Simulation summary

the gas-phase protolysis Ni(CH2CHCH2)Cp + PH3 → Ni(PH2)Cp + CH3CHCH2 was studied in PW6B95-D3(BJ)//ωB97X-D3(BJ) (remark: the same calculation in ωB97M-V missed its lab check on activation energies), where its ΔH‡(298 K) relative to separated reactants on the singlet surface equals 71.0 kJ/mol.
Within r2SCAN+rVV10 on r2SCAN geometries, the recoil ejection of SiH from the surface of H-capped Si0.5Ge0.5(100)-(2×1) surface (one H per dimer atom) to which 3.3 O per nm² have been added (kick along the outward normal to the group SiH as a whole, which has 1 Si-Ge and 2 Si-O bonds to the surface and whose Si lies 1.36 Å below the highest atom, 1.22 nm² cell at 0 K) (remark: not checked against measurements) is found to have an unrelaxed binding energy of SiH (cost of removal as a neutral unit, all atoms fixed) of 11.06 eV.
O-site F in amorphous Ga-Zn mixed oxide ([Ga]:[Zn] = 1:2) (at an O site originally bonded to Ga at 1.77 Å, Zn at 1.90 Å, Zn at 1.96 Å) was studied in DFT (r2SCAN) (remark: a learned potential made the glass; not checked against measurements; one site in one model), where its Fermi level, counted upwards from the conduction band minimum, at which the ion takes two electrons and parts into a neutral O vacancy and a distant ion (charge +1) equals 0.20 eV.
A Ga atom (bonded to 5 O; 3.45 Å from the defect) at an O vacancy with one H 4.1 Å away (charge -1; as H on metal; the missing O was bonded to 2 Ga and 1 Zn; the metals nearest to the vacant site are In at 2.0 Å, In at 2.1 Å, In at 2.4 Å, Ga at 2.8 Å and Ga at 3.5 Å) in amorphous InGaZnO4 was studied in HSE06 on r2SCAN geometries (remark: such values missed their lab check; a learned potential made the glass; it may ionize in a larger cell; metals trap two of the electrons, and in HSE06 such forms are almost never as stable as charge +1), where its ⁷¹Ga NMR quadrupolar coupling parameter C_Q equals -13.8 MHz.
The removal of one surface atom as LaCl3(g) on rearranged form of hydroxylated hexagonal La2O3(0001), with OH, after adsorbing 3.3 HCl per nm² (1.20 nm² cell) was studied in HSE06//r2SCAN+rVV10 (remark: not checked against measurements; a rebuilt layer, which a real surface needn't reach; an upper bound), where its minimum removal energy over the sites sampled, any ligands coming from the surface equals 5.27 eV.
Within hybrid DFT (HSE06), a Nb–vacancy defect pair (NbZr–VO) in baddeleyite (ZrO2) (in its lowest form at each charge) (remark: not checked against measurements) is found to have a transition level ε(0/−) measured from the VBM of 4.58 eV, a pressure dependence of the (0/-1) level above EV, d(ET − EV)/dP of 16 meV/GPa and a pressure coefficient of the energy separation from the (0/-1) level up to the CBM of -19 meV/GPa.
A C–Zn defect pair (CAl–ZnAl) in α-Al2O3 (charge -1, spin 1/2, about C1 symmetry, nucleus: C with 3 O at 1.36 to 1.40 Å, part of the defect and with the most spin) was studied in r2SCAN on HSE06 geometries (remark: in a test radical the isotropic part was over 25% off the all-electron value), where its A_iso(¹³C) equals 435 MHz and its ¹³C anisotropic hyperfine parameter b (A∥ = a + 2b) equals 83.4 MHz.
Within rev-vdW-DF2, the reaction between adsorbed cyclopentadienyl and an adsorbed oxygen atom on copper (111) giving cyclo[CCHCHCHCH] and OH (both adsorbed) is found to have a transition-state C–H bond length for the bond being broken of 1.48 Å, a d(H–O) at the transition state for the incipient bond of 1.20 Å, an abs(ν_imag) at the TS, rigid slab of 1314 cm⁻¹, a net charge on the adsorbate at the saddle point (Bader partitioning) of -1.20 e and an E_ZPE(TS) − E_ZPE(IS) of -0.16 eV.
[Sc(C6H4O2)(H2O)4]⁺(aq) = [Sc(C6H4O2)(OH)(H2O)3](aq) + H⁺(aq) (ligand, in any protonation state: catecholate) was studied in ωB97M-V/SMD//B3LYP-D4 with 12 explicit outer waters plus a DLPNO-CCSD(T) correction found without them (remark: the same calculation in ωB97M-V/SMD missed its lab check; the method's mean absolute error on like measurements is 1.9 log units), where its acid ionization constant (pK_a) at 25 °C equals 7.8.
Within hybrid DFT (HSE06), Cd on Ga's site next to Mn on Ga's site in wurtzite GaN [P63mc] (charge 0, spin 3/2, about Cs symmetry, nucleus: Ga with 4 N at 1.94 to 1.95 Å, 3.22 Å from the atom with the most spin, mean of 2 alike) (remark: the isotropic part lacks core polarization) is found to have an A_iso(⁶⁹Ga) of 19.2 MHz and a Ga-69 dipolar hyperfine constant A_dip (A∥ = A_iso + 2A_dip) of 1.65 MHz.
An O atom (bonded to 4 In at 2.17 to 2.30 Å) in amorphous oxide of In and Zn in the atomic ratio 5:1 (defect-free, quenched sample 6) was studied in LAK on r2SCAN geometries (remark: such values missed their lab check; a learned potential made the glass), where its ¹⁷O NMR quadrupolar coupling parameter C_Q equals 3.15 MHz.
Within r2SCAN on r2SCAN+rVV10 geometries, the reaction Si-O + H2S → Si-SH + H-O of one molecule with one Si-O bond in a-Si2N2O (at one 1.63 Å bond picked for a low transition state, with the attacked Si bonded to 3 O and 1 N, and the leaving O to 2 Si at an angle of 122° to the bond) (remark: the same calculation in r2SCAN+rVV10 missed its lab check on reaction energies; a learned potential made the glass; the attacked bond doesn't fully break) is found to have an overall reaction energy from the free gas molecule and guest-free glass to the product (negative if downhill) of 0.72 eV.
Within r2SCAN ΔSCF on r2SCAN+rVV10 geometries, a surface Zn atom (bonded to 2 O and 2 F, and to F of the adsorbate; 2.7 Å below the adsorbate-free surface's top heavy atom) beside reacted ClF3 (split into ClF2 (on O and Zn) and F (on Zn)) on fluorinated wurtzite ZnO(10-10) (F coverage 11.9 nm⁻²) (coverage 0.75 per nm²) (remark: its lab check passed, but had no case like this; the surface is metastable, as it has a lower form; other products may be lower) is found to have a ΔBE(Zn 2p3/2) vs. the substrate peak of 0.97 eV, a Zn 2p3/2 CLS in the initial-state approximation, relative to the substrate peak of 0.37 eV and a core-hole screening contribution to the Zn 2p3/2 BE shift relative to the substrate signal of 0.60 eV.
Within r2SCAN+rVV10, wurtzite GaN with Li on 8.33% of the cation sites and Ti on 16.7% of the cation sites (stress-free, one quasi-random Ga36Ti8Li4N48 cell, uniform polarization reversal through the layered hexagonal structure) (remark: not checked against measurements) is found to have a ferroelectric switching barrier of 284.7 meV per formula unit, an energy of the switched state relative to the initial state, with the dopant sites unchanged of -2.5 meV per formula unit and a ferroelectric polarization Ps along c, half of the total reversal 2P_s of 131.2 μC/cm2.
the dissociation of adsorbed CHCO into adsorbed CHC and O on Ir(100) was studied in RPBE//rev-vdW-DF2, where its reaction barrier measured from the adsorbed reactant equals 1.78 eV.
A Mo atom (bonded to 6 F, and to O of the surface) of intact adsorbed MoF6 on a-HfO2 with F coverage of 6.7 nm⁻² (coverage 0.84 per nm²) was studied in r2SCAN ΔSCF on r2SCAN+rVV10 geometries (remark: its lab check passed, but had no case like this; one small patch, and a learned potential made the glass; the surface is metastable, as it has a lower form; its calibration, in a metal, may not carry over; a bond of the surface opens; less sure, as electrons probably drifted into a level that the hole pulls down; functionals disagree widely; less sure for a transition metal in a compound), where its EB(Mo 3d5/2) (adsorbate-free surface E_vac = 0, calibrated to one experimental line) equals 240.22 eV.
Within r2SCAN+rVV10//rev-vdW-DF2, the reaction CoCp(CO)2* → Co(cyclo[CCHCHCHCH])(CO)2* + H* on Si-terminated CoSi2(111) precovered with 3.4 (Cp) per nm² (1.49 nm² cell) (remark: the same calculation in rev-vdW-DF2 missed its lab check on clean surfaces' barriers; the barrier may be far too high, as the path may not begin at the reactant's lowest pose; the surface itself rearranges; the layer rearranges into a higher form than its reference, and a lower one may exist; the search may have missed a lower arrangement of the layer; it binds differently on the clean surface) is found to have a transition-state destabilization relative to the clean surface, both energies referenced to the gas (positive = less stable) of 2.05 eV.
Within DFT (r2SCAN), an O atom (bonded to 1 In and 2 Ga; to 2 In and 2 Ga without the defect; 2.13 Å from the defect) at an O vacancy holding one H (charge +1; as H on metal; the missing O was bonded to 1 In and 2 Ga; nearest metals Ga at 1.9 Å, In at 2.2 Å, Ga at 2.3 Å, Ga at 3.1 Å and Ga at 3.7 Å) in amorphous oxide of In and Ga in the atomic ratio 1:2 (remark: not checked against measurements; a learned potential made the glass; without the cell's charged background, about 0.2 eV higher per unit of positive charge; with the core hole its sign may differ) is found to have an O 1s BE shift (initial state only) vs. mean O BE of the defect-free film of 0.14 eV and an O 1s binding energy shift without final-state effects, relative to the same atom in the absence of the defect of 0.23 eV.
Within CCSD(T)//ωB97X-D3(BJ), the vapor-phase oxidative addition (OA) step MoI4 + H2O → MoH(OH)I4 (remark: the same calculation in ωB97M-V missed its lab check on transition metals' reaction enthalpies) is found to have a ΔH_rxn at 298 K of 91.6 kJ/mol.
The recoil ejection of GeO from the surface of pristine Ge(100) in the p(2×2) buckled-dimer reconstruction after an uptake of 0.8 O atoms nm⁻² (kick along the outward normal to the group GeO as a whole with ligands that it shared with its neighbours, which has 2 Ge-Ge and 1 O-Ge bonds to the surface and whose Ge lies 0.07 Å below the highest atom, 1.28 nm² cell at 0 K, one trajectory after a recoil of 5.461 eV) was studied in r2SCAN molecular dynamics, where its GeO kinetic energy perpendicular to the surface at 201.34 fs equals 0.42 eV.
perovskite (SrZrO3)_8 containing 1 substitutional Si at Zr positions (stress-free, space group R-3, pseudocubic axes a ≤ b ≤ c, single domain at 0 K and fixed strain) was studied in DFT (PBEsol) (remark: not checked against measurements), where its relative permittivity εr in the c direction from the D–E chord between ±1 MV/cm equals 49.5, its ΔPc at 1 MV/cm equals 4.29 μC/cm2 and its charged energy density for a c-axis field of 1 MV/cm equals 2.13 J/cm³.
Within G0W0@ωB97X-D3(BJ)//ωB97X-D3(BJ), gaseous CH2NMe2 (name: dimethylaminomethyl radical) (remark: not checked against measurements) is found to have an electron binding energy of occupied level 13, numbered downward from the highest with degenerate levels taken together of 22.7 eV, an electron binding energy of occupied level 14, numbered downward from the highest with degenerate levels taken together of 23.4 eV and an electron binding energy of occupied level 15, numbered downward from the highest with degenerate levels taken together of 29.0 eV.
An O atom (bonded to 1 In and 3 Zn; 3.04 Å from the defect) at an O vacancy with one H 2.7 Å away (charge -1; as H on metal; the missing O was bonded to 4 Zn; the metals nearest to the vacant site are Zn at 1.6 Å, Zn at 1.7 Å, Zn at 1.7 Å, Zn at 2.8 Å and Zn at 3.1 Å) in amorphous oxide of In and Zn in the atomic ratio 1:5 was studied in LAK on r2SCAN geometries (remark: such values missed their lab check; a learned potential made the glass; metals trap two of the electrons, and in HSE06 such forms are almost never as stable as charge +1), where its ¹⁷O NMR quadrupolar coupling parameter C_Q equals 2.50 MHz.
An O atom (bonded to 2 Ga and 1 Zn; 3.53 Å from the defect) at interstitial H (charge -1; as H on metal; nearest metals Ga at 1.7 Å, Zn at 1.8 Å, Ga at 2.7 Å, Ga at 3.1 Å and In at 3.2 Å) in amorphous indium gallium zinc oxide with an atomic ratio of In:Ga:Zn = 2:3:1 was studied in DFT (r2SCAN) (remark: not checked against measurements; a learned potential made the glass; usually not the lowest form at this charge; without the cell's charged background, about 0.2 eV higher per unit of positive charge; with the core hole its sign may differ), where its O 1s BE shift (initial state only) vs. mean O BE of the defect-free film equals -0.09 eV and its O 1s binding energy shift without final-state effects, relative to the same atom in the absence of the defect equals 0.09 eV.
Within r2SCAN+rVV10 on r2SCAN geometries, an extra Au atom in amorphous La2O3 (Fermi level at mid-gap) (remark: not checked against measurements; a learned potential made the glass) is found to have a q of the most stable charge state of 1 e.
Within HISS, amorphous indium gallium oxide (In:Ga = 1:5 in atomic ratio) with interstitial oxygen (at a site where it rests at charge 0 as a peroxide ion, with O bonded to Ga at 2.00 Å, Ga at 2.09 Å, and O bonded to Ga at 1.87 Å, Ga at 1.99 Å) (remark: a learned potential made the glass; not checked against measurements, and a related check on crystals missed; one site in one model; includes a lasting rearrangement of the glass) is found to have a transition level ε(0/2−) measured down from the CBM of 1.81 eV and a transition level ε(0/2−) measured from the VBM of 2.37 eV.
a single Re adatom on monolayer WS2 was studied in r2SCAN+rVV10 (remark: this method missed its lab check on metal adatoms; one such structure, met by chance), where its adsorption energy relative to the gas-phase atom after incorporation into or restructuring of the surface equals -3.011 eV.
Sr-doped polar orthorhombic Hf0.5Zr0.5O2 (Pca2₁) with Sr on 3.12% of cation sites and charge-compensating vacancies on 1.56% of O sites (clamped to the polar phase's (111) plane at -1% biaxial strain, in its own lowest orientation, one quasi-random Zr16Hf15SrO63 cell) was studied in r2SCAN+rVV10 (remark: not checked against measurements), where its minimum pseudocubic lattice parameter equals 5.030 Å, its middle pseudocubic lattice parameter equals 5.069 Å and its largest of the three pseudocubic cell lengths equals 5.238 Å.
An In–Sb defect pair (InSn–SbSn) in cassiterite (SnO2) (charge +1, spin 1/2, about Cs symmetry, nucleus: Sn with 6 O at 2.01 to 2.17 Å, 2.17 Å from the atom with the most spin) was studied in hybrid DFT (HSE06), where its site spin magnetisation (Voronoi-cell integration) equals -0.006 electrons, its s-orbital spin population in the atom's PAW sphere equals -0.003 electrons, its PAW-sphere p spin population of the atom equals -0.006 electrons, its atomic d spin population ρd (PAW sphere) equals -0.003 electrons and its f-orbital spin population in the atom's PAW sphere equals 0.001 electrons.
a shorted capacitor of polar (Pca21) Hf0.5Zr0.5O2 (001) between W(110) electrodes (8 cation planes thick, ordered alloy, bcc W strained to fit the film, abrupt single-domain model, polarization counted from cubic fluorite, with Zr in place of all the outermost cations at its top interface, polarized toward the top interface) was studied in r2SCAN+rVV10 (remark: the same calculation in HSE06 missed its lab check), where its φBn at the interface where P points from the electrode into the film equals 1.57 eV, its n-type Schottky barrier with polarisation pointing towards the interface equals 2.11 eV, its depth of the valence-band maximum below the electrode Fermi level (P away from the interface) equals 3.05 eV and its p-type Schottky barrier with polarisation pointing towards the interface equals 2.51 eV.
interstitial H in amorphous Sn-Zn oxide (Sn:Zn = 1:2) (mean over O sites bonded to 4 Zn) was studied in DFT (r2SCAN) (remark: a learned potential made the glass; not checked against measurements), where its E − ⟨E⟩ over O sites at q = +1 equals -0.18 eV.
Within r2SCAN+rVV10//rev-vdW-DF2, the reaction Al(C2H5)2(EtCp)* → Al(C2H5)(EtCp)* + C2H5* on Al/Ir-terminated IrAl(110) (remark: the same calculation in rev-vdW-DF2 missed its lab check; an adsorbate's ring lies on the surface, and has nearly left its metal) is found to have a reaction barrier measured from the adsorbed reactant of 0.49 eV.